Simulation summary

crystal; symmetry; case; method; remark; result
polar o-HfO2 co-doped on the cation sublattice with La (6.25%) and Mo (3.12%); -; unstressed, a single quasi-random Hf29La2MoO64 supercell, uniform P reversal in which polar and spacer layers trade places; r2SCAN+rVV10; -; "mean travel of the anions relative to the cations 0.565 Å; effective charge of an anion over its travel -1.96 e"
clean (111) facet of Cu; -; "reaction Hf(OtBu)4 → Hf(OtBu)3* + OtBu* (Hf(OtBu)4 = tetrakis(tert-butoxo)hafnium) at a full inhibitor layer of acetylacetone (enol) (bound by Hacac → C5H7O2* + ½ H2; 2.7 per nm²), less one molecule per cell,, cell footprint 1.48 nm²"; r2SCAN+rVV10; "not checked against measurements; an unconfirmed saddle; the inhibitors move aside, over an unknown barrier"; "transition-state energy (relative to the separated reactants) -0.23 eV; activation barrier (from the adsorbed state) 0.83 eV; shift of the transition-state energy by the inhibitor (inhibited less uninhibited surface, each at its best site) 0.80 eV"
the gas-phase reaction MoOF3 → MoF3 + O; -; -; optB88-vdW//PBE0-D3(BJ); not checked against measurements; reaction enthalpy at 298 K 650.0 kJ/mol
gas-phase dissociation Pd(O2CH)⁺ → Pd + O2CH⁺ (rearranged); -; -; ωB97M-V//ωB97X-D3(BJ); not checked against measurements; dissociation energy at 0 K 1.20 eV
clean (110) facet of W; -; reaction Ru(PhEt)(Et-chd) → Ru(PhEt)* + Et-chd* (Ru(PhEt)(Et-chd) = (1-ethyl-1,4-cyclohexadiene)(ethylbenzene)ruthenium), cell footprint 1.13 nm²; RPBE//r2SCAN+rVV10; "r2SCAN+rVV10 missed its lab check on barriers; from a constrained structure, not a true saddle"; transition-state energy (relative to the separated reactants) -0.83 eV
gas-phase reaction GaMeCl2 → GaMeCl + Cl; -; -; a collision-limit estimate on ωB97M-V//PBE0-D3(BJ); not checked against measurements; "log10 of an upper bound on the high-pressure rate constant in s⁻¹ (200 °C) -30.1; log10 of an upper bound on the high-pressure rate constant in s⁻¹ (300 °C) -21.9; log10 of an upper bound on the high-pressure rate constant in s⁻¹ (400 °C) -16.2"
C substituting for O in a stack of amorphous SiO2 sandwiched between Mo(110) electrodes, with 1.8 nm⁻² of excess O; -; 1.4 Å from the outermost atomic plane of the electrode at interface 1, coordinated by 2 Mo and 1 Si, 8.9×10¹³ cm⁻²; PBEsol; "one site in one model; includes a wider rearrangement of the stack; not checked against measurements"; formation energy at the electrode's Fermi level (against graphite and O2 molecules) 3.67 eV
otherwise H-covered Si(110); -; band of the symmetric N-H stretch of NH2 bonded to Si (one mode per cell) at the reacting site after the step NH3(g) → NH2* + H* (at two bonded surface atoms (bare Si and bare Si)), 1.3 nm² cell; r2SCAN+rVV10; the product may have lower forms; "harmonic wavenumber 3501 cm-1; anharmonic wavenumber (Morse estimate) 3342 cm-1; harmonic wavenumber with D in place of H 2530 cm-1"
gas-phase dissociative electron attachment e⁻ + AsCl2(OtBu) → AsCl(OtBu) + Cl⁻; -; -; PBE0-D3(BJ)//ωB97X-D3(BJ); not checked against measurements; thermochemical threshold energy at 0 K -0.21 eV
amorphous Al2O3 (7.2 F nm⁻²); -; reaction Al(NMe2)* + F* + Ga(NMe2)3(g) → Al(NMe2)2* + GaF(NMe2)2(g) at a top Al atom (originally bonded to 2 O and 2 F), simulation cell with a 1.11 nm² cross-section parallel to the surface; RPBE//r2SCAN+rVV10; "not checked against measurements; a state may be metastable; one patch of a glass that a learned potential made; the surface is metastable, as it has a lower form"; reaction energy of the ligand's uptake 0.26 eV
bare TiN (100) substrate; -; "surface Ti atom (bonded to 5 N, and to N of the adsorbate; 0.1 Å below the adsorbate-free surface's top heavy atom) beside intact adsorbed Zr(NMe2)4, adsorbed at an areal density of 0.86/nm²"; r2SCAN+rVV10; -; "shortest bond length Ti-N 2.07 Å; longest bond length Ti-N 2.19 Å; bond length Ti-N (to the adsorbate) 2.35 Å"
methylated a-SiO2 (SiOCH model) with 2.8 Si-CH3 and 1.4 OH per nm²; -; "H2 adsorbed on a full inhibitor layer of acetic acid (bound by AcOH + OH* → C2H3O2* + H2O; 0.7 per nm²), cell footprint 1.45 nm²"; optB88-vdW//r2SCAN+rVV10; "r2SCAN+rVV10 missed its lab check on layers' densities and losses; one patch of a glass that a learned potential made; the slab may have a lower form"; molecular adsorption energy (negative if bound) -0.11 eV
antipolar orthorhombic (Pbca) ZrO2 with Sr on 3.12% of the cation sites and compensating vacancies on 1.56% of the O sites; -; clamped to the polar phase's (111) plane at -1% biaxial strain, in its own lowest orientation, one quasi-random Zr31SrO63 cell; HSE06 on r2SCAN+rVV10 geometries; not checked against measurements; calculated band gap (counting any defect levels) 5.4 eV
cyclo[C(CHCH2)CHCHCHCHCH]* on Mo(321); -; -; rev-vdW-DF2; -; "zero-point energy change on adsorption -0.13 eV; net Bader charge on the adsorbate -1.52 e; work function change on adsorption (one adsorbate per 1.11 nm²) -0.53 eV; highest harmonic wavenumber of the adsorbate 3051 cm-1"
amorphous Si3N4 surface with 4.3 NH2 nm⁻² and 4.3 NH nm⁻²; -; "reaction [C5H7O2]* + Hf(OiPr)4 → OiPr* + [C5H7O2]Hf(OiPr)3 (Hf(OiPr)4 = tetraisopropoxohafnium) at a full inhibitor layer of acetylacetone (enol) (bound by Hacac + NH2* → C5H7O2* + NH3; 3.4 per nm²), surface cell area 1.16 nm², p = 10 Pa"; transition-state theory on optB88-vdW//r2SCAN+rVV10; "not checked against measurements; crowded by its periodic images; from a constrained structure, not a true saddle; its edge-sharing tetrahedra may be unusually reactive; one patch of a glass that a learned potential made; the slab has a lower form; with estimated vibrations"; log10 of the rate constant of the reaction from the adsorbed state in s⁻¹ (250 °C) -42.0
gas-phase reaction SnF4(OMe2) → SnF4 + Me2O; -; -; a collision-limit estimate on CCSD(T)//PBE0-D3(BJ); not checked against measurements; "log10 of an upper bound on the high-pressure rate constant in s⁻¹ (200 °C) 7.8; log10 of an upper bound on the high-pressure rate constant in s⁻¹ (300 °C) 9.5; log10 of an upper bound on the high-pressure rate constant in s⁻¹ (400 °C) 10.7"
dissociative electron attachment to gas-phase NbO(NH2) forming NH2⁻ and NbO; -; -; ωB97M-V//ωB97X-D3(BJ); not checked against measurements; thermochemical threshold energy at 0 K 3.00 eV
bare monoclinic HfO2(-111); -; "Mo atom (in F5Mo; bonded to 5 F, and to 2 O of the surface) of reacted MoF6 (split into F5Mo (on Hf and O) and F (on Hf)), coverage 0.76 per nm²"; PBEsol ΔSCF on r2SCAN+rVV10 geometries; "its lab check passed, but had no case like this; its calibration, in a metal, may not carry over; other products may be lower; less sure, as electrons probably drifted into a level that the hole pulls down; functionals disagree widely; less sure for a transition metal in a compound"; core-level Mo 3d5/2 binding energy (from the vacuum level of the adsorbate-free surface, calibrated to one measured line) 239.08 eV
O1 Zn1; P6_3mc; mode I cleavage on (10-10), B4 structure, cut through a 1.87 Å interplanar gap, each side ending in Zn and O atoms; r²SCAN; on a k-mesh that may miss the band edges; "calculated band gap (at a rigid opening of 1.4 Å) 0.83 eV; calculated band gap (at a rigid opening of 1.9 Å) 0.76 eV; calculated band gap (at a rigid opening of 2.6 Å) 0.76 eV; calculated band gap (at a rigid opening of 3.6 Å) 0.81 eV"
gaseous As(O)H2; -; name: dihydridooxoarsenic; B2GP-PLYP-D3(BJ)//ωB97X-D3(BJ); not checked against measurements; "vertical ionization energy 10.23 eV; adiabatic ionization energy 8.86 eV; vertical electron affinity 2.09 eV; adiabatic electron affinity 2.32 eV; anion vertical detachment energy 2.46 eV"
isolated neutral Na–Ge atom pair; -; lowest state found, head-on (180° c.m. scattering), c.m. energies; scalar-relativistic LDA; not checked against measurements; "distance of closest approach (at 1 eV) 1.873 Å; distance of closest approach (at 3 eV) 1.710 Å; distance of closest approach (at 10 eV) 1.424 Å; distance of closest approach (at 30 eV) 1.137 Å; distance of closest approach (at 100 eV) 0.876 Å; distance of closest approach (at 300 eV) 0.662 Å"
the gas-phase dissociation As(CF3)⁺ (rearranged) → As + CF3⁺; -; -; ωB97M-V//ωB97X-D3(BJ); not checked against measurements; dissociation energy at 0 K 2.77 eV
gas-phase fragmentation of Co(OAc) into atomic cobalt and OAc; -; -; ωB97M-V//ωB97X-D3(BJ); not checked against measurements; bond dissociation energy at 0 K 4.10 eV
reaction Rh(C2H4)2(Cp)* → Rh(cyclo[CCHCHCHCH])(C2H4)2* + H* on Rh(111) precovered with 3.8 NH per nm²; -; 1.57 nm² of surface per periodic cell; RPBE//rev-vdW-DF2; any barrier to entering the layer is left out; energy of the transition state relative to the gas-phase reactant 1.31 eV